Calculated properties

- ZnC [P-3m1], neutral Zn vacancy, 36-atom cell, C-rich: DFT (LDA) (remark: doubtful: it includes the strain energy of another functional's geometry) formation enthalpy 1.12 eV
- cubic FeCoPt6 [No. 225]: DFT-PBEsol N(E) within ~0.4 eV of EF 1.193 states/eV per atom, electron spin polarization in an energy window around EF -40.92 %, GH 99.64 GPa, VRH-averaged elastic modulus E 265.0 GPa, elastic constant C11 354.5 GPa, elastic constant C12 211.6 GPa